First-principles data

crystal; symmetry; system; functional; result
PbBa2S3; #164; at the lattice parameters of Ba2CaS3; r²SCAN; "nearest-neighbor distance averaged over all atoms 3.074 Å; average distance from the Pb site to its 6 nearest neighbors 3.021 Å"
CrRu3; Pm-3m; +2.4% uniaxial strain along [001], other dimensions held; r²SCAN; "nearest-neighbor distance averaged over all atoms 2.648 Å; min. Ru–1NN distance 2.648 Å; maximum first-shell Ru–neighbour separation r_max 2.680 Å"
GaPd6Ca2; #12; uniaxial [100] strain of +2%, laterally clamped; r²SCAN; "nearest-neighbor distance averaged over all atoms 2.597 Å; min. Pd–1NN distance 2.474 Å; maximum first-shell Pd–neighbour separation r_max 3.249 Å"
Ti3RuZn2; P4/mmm; +3% uniaxial strain along [001], other dimensions held; r²SCAN; "nearest-neighbor distance averaged over all atoms 2.703 Å; min. Ru–1NN distance 2.668 Å; maximum first-shell Ru–neighbour separation r_max 2.668 Å"
Hg2Sn2TeSSe2; Cm; on the lattice of Pb2Sn2TeSSe2; rev-vdW-DF2; "nearest-neighbor distance averaged over all atoms 2.707 Å; avg. 1NN shell distance (Hg site) 2.844 Å"
ordered Sn0.75Ge0.25O2; #47; (010) in-plane biaxial strain of +1%, no out-of-plane cell relaxation; r²SCAN; "nearest-neighbor distance averaged over all atoms 2.004 Å; min. O–1NN distance 1.935 Å; maximum first-shell O–neighbour separation r_max 2.141 Å"
C14H18Au2Cl4N2; C2/m; +1.5% biaxial strain in the (001) plane, other dimensions held; HSE06+D3; "nearest-neighbor distance averaged over all atoms 1.301 Å; min. Cl–1NN distance 2.285 Å; maximum first-shell Cl–neighbour separation r_max 2.759 Å"
AlRhMo2; #123; at the lattice parameters of Mo2RhCo; r²SCAN; "nearest-neighbor distance averaged over all atoms 2.674 Å; average distance from the Al site to its 12 nearest neighbors 2.675 Å"
SrHOI; #12; at the lattice parameters of SrHOBr; r²SCAN; "nearest-neighbor distance averaged over all atoms 1.822 Å; average distance from the I site to its 2 nearest neighbors 2.925 Å"
RhAuSe2; #194; shear strain of +4.5% between the [0001] and [11-20] directions; HSE; "nearest-neighbor distance averaged over all atoms 2.435 Å; min. Au–1NN distance 2.423 Å; maximum first-shell Au–neighbour separation r_max 2.423 Å"
magnesium orthostannate (Mg2SnO4); #12; uniaxial [100] strain of +1.5%, laterally clamped; r²SCAN; "nearest-neighbor distance averaged over all atoms 1.975 Å; min. O–1NN distance 1.961 Å; maximum first-shell O–neighbour separation r_max 2.133 Å"
Zn2MoO4; C2/c; +2.4% uniaxial strain along [010], other dimensions held; r²SCAN; "nearest-neighbor distance averaged over all atoms 1.867 Å; min. Mo–1NN distance 1.774 Å; maximum first-shell Mo–neighbour separation r_max 1.883 Å"
SnNi5S2; #139; at the lattice parameters of Ni5GeS2; r2SCAN+rVV10; "nearest-neighbor distance averaged over all atoms 2.253 Å; average distance from the Sn site to its 12 nearest neighbors 2.575 Å"
germanium carbide (GeC); #156; at the lattice parameters of SiC; HSE; "nearest-neighbor distance averaged over all atoms 1.882 Å; average distance from the Ge site to its 4 nearest neighbors 1.883 Å"
W5Nb3; #229; (001) in-plane biaxial strain of -3.6%, no out-of-plane cell relaxation; r²SCAN; "nearest-neighbor distance averaged over all atoms 2.714 Å; min. W–1NN distance 2.714 Å; maximum first-shell W–neighbour separation r_max 2.714 Å"
MnZnSnAgSe4; #5; 120° spin spiral; GGA-PBEsol; nearest-neighbor distance averaged over all atoms 2.507 Å
CdCu2GeTe4; #121; uniaxial [001] strain of +2%, laterally clamped; r²SCAN; "nearest-neighbor distance averaged over all atoms 2.631 Å; min. Cd–1NN distance 2.856 Å; maximum first-shell Cd–neighbour separation r_max 2.856 Å"
Ti3SiB; #63; at the lattice parameters of Ti3SiC; r²SCAN; "nearest-neighbor distance averaged over all atoms 2.229 Å; average distance from the B site to its 6 nearest neighbors 2.146 Å"
trisodium phosphate (Na3PO4); #121; at the lattice parameters of Ag3PO4; r²SCAN; "nearest-neighbor distance averaged over all atoms 1.849 Å; average distance from the Na site to its 4 nearest neighbors 2.341 Å"
Au2Pd; #12; uniaxial [010] strain of -3.6%, laterally clamped; r²SCAN; "nearest-neighbor distance averaged over all atoms 2.789 Å; min. Pd–1NN distance 2.781 Å; maximum first-shell Pd–neighbour separation r_max 2.901 Å"
ordered Ta0.125Nb0.875; #71; at the lattice parameters of TaMo7; r²SCAN; "nearest-neighbor distance averaged over all atoms 2.738 Å; avg. 1NN shell distance (Nb site) 2.817 Å"
NiTiSi4; #22; at the lattice parameters of TiNiGe4; r²SCAN; "nearest-neighbor distance averaged over all atoms 2.507 Å; avg. 1NN shell distance (Si site) 2.843 Å"
Mo3MnIr4; Cmmm; on the lattice of V3MnIr4; r²SCAN; "nearest-neighbor distance averaged over all atoms 2.629 Å; average distance from the Mo site to its 12 nearest neighbors 2.696 Å"
Al5N2P2As; #119; at the lattice parameters of Al5N2P2Sb; r²SCAN; "nearest-neighbor distance averaged over all atoms 2.169 Å; average distance from the As site to its 4 nearest neighbors 2.404 Å"
Mo6Nb; #166; (0001) in-plane biaxial strain of +2.4%, no out-of-plane cell relaxation; r²SCAN; "nearest-neighbor distance averaged over all atoms 2.720 Å; min. Nb–1NN distance 2.772 Å; maximum first-shell Nb–neighbour separation r_max 2.815 Å"
C14H14N4O6; #2; uniaxial [100] strain of +3%, laterally clamped; r2SCAN+D3(BJ); "nearest-neighbor distance averaged over all atoms 1.135 Å; min. O–1NN distance 1.239 Å; maximum first-shell O–neighbour separation r_max 1.269 Å"
WZr8; #139; (001) in-plane biaxial strain of +1%, no out-of-plane cell relaxation; r²SCAN; "nearest-neighbor distance averaged over all atoms 2.982 Å; min. Zr–1NN distance 2.894 Å; maximum first-shell Zr–neighbour separation r_max 3.821 Å"
ordered Cd2Ge0.5Si0.5O4; #10; (010) in-plane biaxial strain of +2.4%, no out-of-plane cell relaxation; HSE; "nearest-neighbor distance averaged over all atoms 2.007 Å; min. Si–1NN distance 1.768 Å; maximum first-shell Si–neighbour separation r_max 1.920 Å"
ordered In0.5Al0.5Sb; #186; at the lattice parameters of GaAlSb2; r2SCAN+D3(BJ); "nearest-neighbor distance averaged over all atoms 2.653 Å; average distance from the In site to its 3 nearest neighbors 2.776 Å"
CoCu5; C2/m; on the lattice of CoNi5; GGA-PBEsol; "nearest-neighbor distance averaged over all atoms 2.441 Å; average distance from the Cu site to its 12 nearest neighbors 2.448 Å"
Al3Pd2Hf3; #189; uniaxial [1-100] strain of -3%, laterally clamped; r²SCAN; "nearest-neighbor distance averaged over all atoms 2.714 Å; min. Hf–1NN distance 2.698 Å; maximum first-shell Hf–neighbour separation r_max 3.321 Å"
AuCuV10; #12; shear strain of +1.5% between the [010] and [100] directions; r²SCAN; "nearest-neighbor distance averaged over all atoms 2.485 Å; min. Au–1NN distance 2.635 Å; maximum first-shell Au–neighbour separation r_max 3.032 Å"